formula  space group  system  theory  result  experiment
MnS2  P-3m1  -  LAK  largest spin moment on one atom 3.213 μB  MnS2 (Pa-3): ordered moment 5 μB (for Mn, 4.2 K)
Li2ReCl6  R-3  -  optB86b-vdW  largest spin moment on one atom 2.334 μB  -
LaMnSbO6  P312  -  r2SCAN  largest spin moment on one atom 2.648 μB  -
Mg4MnSe2Te3  Imm2  on the lattice of Cd4MnSe2Te3  HSE06  largest spin moment on one atom 4.697 μB  -
Ba3Mn2O8  R-3m  -  r2SCAN  largest spin moment on one atom 1.537 μB  -
Ni2Ta4S7O5  Amm2  -  HSE06  largest spin moment on one atom 1.008 μB  -
Ba2V3O9  P21  -0.5% biaxial strain in the (001) plane  HSE12  largest spin moment on one atom 0.788 μB; energy relative to the unstrained cell 0.290 meV/atom; mean in-plane stress, positive in tension -0.603 GPa  -
VS2  Pa-3  -  TM  largest spin moment on one atom 2.437 μB  -